{"formula": "the gas-phase dissociative ionization e⁻ + Hf(MeCp)(NMe2) → Hf(MeCp) + NMe2⁺ (rearranged) + 2 e⁻", "xc": "PBE0-D3(BJ)//ωB97X-D3(BJ)", "remark": "not checked against measurements; a ground state's spin is unsure", "0 K thermochemical limit for the reaction [eV]": 9.65}
{"formula": "gas-phase dissociative electron attachment e⁻ + Se(OH)(OtBu) → Se(OH) + OtBu⁻", "xc": "CCSD(T)//ωB97X-D3(BJ)", "remark": "not checked against measurements", "0 K thermochemical limit for the reaction [eV]": 0.72}
{"formula": "gas-phase dissociative electron attachment e⁻ + Fe(acac)3 → Fe(acac)2⁻ + acac", "case": "acac: acetylacetonato", "xc": "ωB97M-V//ωB97X-D3(BJ)", "remark": "not checked against measurements; spin-contaminated", "0 K thermochemical limit for the reaction [eV]": 2.00}
{"formula": "the gas-phase dissociative ionization e⁻ + SbH2(OtBu) → SbH(OtBu)⁺ + H + 2 e⁻", "xc": "r²SCAN-D4//ωB97X-D3(BJ)", "remark": "not checked against measurements", "0 K thermochemical limit for the reaction [eV]": 10.06}
{"formula": "gas-phase DEA channel TiCl4(thf) + e⁻ → TiCl4⁻ + THF", "case": "thf: tetrahydrofuran", "xc": "PBE0-D3(BJ)//ωB97X-D3(BJ)", "remark": "not checked against measurements", "0 K thermochemical limit for the reaction [eV]": -2.28}
{"formula": "gas-phase dissociative ionization e⁻ + CoCp(CO)(NMe3) → CoCp(CO)⁺ + NMe3 + 2 e⁻", "xc": "r²SCAN-D4//ωB97X-D3(BJ)", "remark": "not checked against measurements; a ground state's spin is unsure", "0 K thermochemical limit for the reaction [eV]": 8.22}
{"formula": "gas-phase dissociative electron attachment e⁻ + Pt(MeCp)HMe2 → Pt(MeCp)HMe + CH3⁻", "xc": "r²SCAN-D4//ωB97X-D3(BJ)", "remark": "not checked against measurements", "0 K thermochemical limit for the reaction [eV]": 2.28}
{"formula": "gas-phase dissociative ionization e⁻ + YH(OiPr)2 → Y(OiPr)2⁺ + H + 2 e⁻", "xc": "r²SCAN-D4//ωB97X-D3(BJ)", "remark": "not checked against measurements", "0 K thermochemical limit for the reaction [eV]": 8.07}
{"formula": "the gas-phase ion-pair formation e⁻ + Ge(OH)(Me-amd) → Ge(Me-amd)⁺ + OH⁻ + e⁻", "case": "Me-amd: N,N'-dimethylacetamidinato", "xc": "CCSD(T)//ωB97X-D3(BJ)", "remark": "not checked against measurements", "0 K thermochemical limit for the reaction [eV]": 8.11}
{"formula": "the gas-phase dissociative ionization e⁻ + Sc(OAc)3 → Sc(OAc)2⁺ + OAc + 2 e⁻", "xc": "ωB97M-V//ωB97X-D3(BJ)", "remark": "not checked against measurements", "0 K thermochemical limit for the reaction [eV]": 11.40}
{"formula": "gas-phase dissociative electron attachment e⁻ + Ni(NMe2)2 → Ni(NMe2)⁻ + NMe2", "xc": "CCSD(T)//ωB97X-D3(BJ)", "remark": "not checked against measurements; a ground state's spin is unsure", "0 K thermochemical limit for the reaction [eV]": 2.19}
{"formula": "gas-phase ion-pair formation e⁻ + Y(OEt)3 → Y(OEt)2⁺ + OEt⁻ + e⁻", "xc": "ωB97M-V//ωB97X-D3(BJ)", "remark": "not checked against measurements", "0 K thermochemical limit for the reaction [eV]": 8.51}
{"formula": "gas-phase dissociative electron attachment e⁻ + CoCp(C2Me2)(CO) → Co(C2Me2)(CO) + Cp⁻", "case": "C2Me2: 2-butyne", "xc": "r²SCAN-D4//ωB97X-D3(BJ)", "remark": "not checked against measurements; the double hybrid and the other functionals disagree", "0 K thermochemical limit for the reaction [eV]": 1.41}
{"formula": "the gas-phase dissociative electron attachment e⁻ + SnMe2(tBu) → SnMe(tBu) + CH3⁻", "xc": "CCSD(T)//ωB97X-D3(BJ)", "remark": "not checked against measurements", "0 K thermochemical limit for the reaction [eV]": 1.66}
{"formula": "the gas-phase dissociative electron attachment e⁻ + LaCp2Br → LaCp2⁻ + Br", "xc": "ωB97M-V//ωB97X-D3(BJ)", "remark": "not checked against measurements; a ground state's spin is unsure; spin-contaminated", "0 K thermochemical limit for the reaction [eV]": 4.44}
{"formula": "gas-phase dissociative ionization e⁻ + Pt(CO)2(CNMe) → Pt(CO)(CNMe) + CO⁺ + 2 e⁻", "case": "CNMe: methyl isocyanide", "xc": "CCSD(T)//ωB97X-D3(BJ)", "remark": "not checked against measurements", "0 K thermochemical limit for the reaction [eV]": 14.67}
{"formula": "gas-phase dissociative electron attachment e⁻ + TiCl3(dmae) → TiCl3⁻ + dmae", "case": "dmae: 2-dimethylaminoethoxo", "xc": "ωB97M-V//ωB97X-D3(BJ)", "remark": "not checked against measurements", "0 K thermochemical limit for the reaction [eV]": 2.06}
{"formula": "gas-phase ion-pair formation e⁻ + Bi(NMe2)2 → Bi(NMe2)⁻ + NMe2⁺ (rearranged) + e⁻", "xc": "r²SCAN-D4//ωB97X-D3(BJ)", "remark": "not checked against measurements", "0 K thermochemical limit for the reaction [eV]": 6.25}
{"formula": "gas-phase ion-pair formation e⁻ + AlH(NMe2)2 → AlH(NMe2)⁻ + NMe2⁺ (rearranged) + e⁻", "xc": "B2GP-PLYP-D3(BJ)//ωB97X-D3(BJ)", "remark": "not checked against measurements", "0 K thermochemical limit for the reaction [eV]": 8.70}
{"formula": "the gas-phase dissociative ionization e⁻ + ZrCl2(NMe2) → ZrCl2 + NMe2⁺ (rearranged) + 2 e⁻", "xc": "ωB97M-V//ωB97X-D3(BJ)", "remark": "not checked against measurements", "0 K thermochemical limit for the reaction [eV]": 9.85}
{"formula": "gas-phase dissociative electron attachment e⁻ + AlCl2(iPr-amd) → AlCl(iPr-amd) + Cl⁻", "case": "iPr-amd: N,N'-diisopropylacetamidinato", "xc": "PBE0-D3(BJ)//ωB97X-D3(BJ)", "remark": "not checked against measurements", "0 K thermochemical limit for the reaction [eV]": 1.75}
{"formula": "gas-phase dissociative electron attachment e⁻ + SiCpCl3 → SiCpCl2⁻ + Cl", "xc": "CCSD(T)//ωB97X-D3(BJ)", "remark": "not checked against measurements", "0 K thermochemical limit for the reaction [eV]": 2.13}
{"formula": "gas-phase dissociative electron attachment e⁻ + MoCl5(OSiMe3) → MoCl5⁻ + OSiMe3", "xc": "r²SCAN-D4//ωB97X-D3(BJ)", "remark": "not checked against measurements", "0 K thermochemical limit for the reaction [eV]": -1.13}
{"formula": "gas-phase dissociative ionization e⁻ + MgCp(NCO) → MgCp⁺ + NCO + 2 e⁻", "xc": "CCSD(T)//ωB97X-D3(BJ)", "remark": "not checked against measurements", "0 K thermochemical limit for the reaction [eV]": 11.51}
{"formula": "heterolytic Sc–iPr cleavage of gas-phase Sc(iPr)Cl2 by electron impact, yielding ScCl2⁻ and the 2-propyl cation with the electron scattered", "xc": "PBE0-D3(BJ)//ωB97X-D3(BJ)", "remark": "not checked against measurements", "0 K thermochemical limit for the reaction [eV]": 8.58}
{"formula": "gas-phase electron-impact process WF6·THF + e⁻ → WF5·THF + F⁺ + 2 e⁻", "case": "thf: tetrahydrofuran", "xc": "r²SCAN-D4//ωB97X-D3(BJ)", "remark": "not checked against measurements", "0 K thermochemical limit for the reaction [eV]": 21.70}
{"formula": "gas-phase dissociative electron attachment e⁻ + FeCpMe(CO)2 → FeMe(CO)2 + Cp⁻", "xc": "r²SCAN-D4//ωB97X-D3(BJ)", "remark": "not checked against measurements; the double hybrid and the other functionals disagree; a ground state's spin is unsure", "0 K thermochemical limit for the reaction [eV]": 2.28}
{"formula": "the gas-phase dissociative ionization e⁻ + Si(nPr)(OMe)3 → Si(nPr)(OMe)2 + OCH3⁺ (rearranged) + 2 e⁻", "xc": "CCSD(T)//ωB97X-D3(BJ)", "remark": "not checked against measurements", "0 K thermochemical limit for the reaction [eV]": 12.47}
{"formula": "ZrCl3(hmds) + e⁻ → ZrCl3 + hmds⁻ DEA channel in the gas phase", "case": "hmds: bis(trimethylsilyl)amido", "xc": "ωB97M-V//ωB97X-D3(BJ)", "remark": "not checked against measurements", "0 K thermochemical limit for the reaction [eV]": 2.03}
{"formula": "the gas-phase dissociative ionization e⁻ + W(CO)4(py) → W(CO)3(py) + CO⁺ + 2 e⁻", "case": "py: pyridine", "xc": "r²SCAN-D4//ωB97X-D3(BJ)", "remark": "not checked against measurements", "0 K thermochemical limit for the reaction [eV]": 15.84}
{"formula": "gas-phase dissociative electron attachment e⁻ + MoCl4(NCMe) → MoCl3(NCMe)⁻ (rearranged) + Cl", "case": "NCMe: acetonitrile", "xc": "r²SCAN-D4//ωB97X-D3(BJ)", "remark": "not checked against measurements", "0 K thermochemical limit for the reaction [eV]": 1.03}
{"formula": "gas-phase dissociative electron attachment e⁻ + Cr(CO)4(SMe2) → Cr(CO)4⁻ + Me2S", "xc": "ωB97M-V//ωB97X-D3(BJ)", "remark": "not checked against measurements", "0 K thermochemical limit for the reaction [eV]": -0.11}